Computed values

Within r2SCAN meta-GGA, Ti2CH2 in P-3m1, no. 164 (element: Ti) is found to have a mean screening shift of Ti 2p3/2 of 0.22 eV.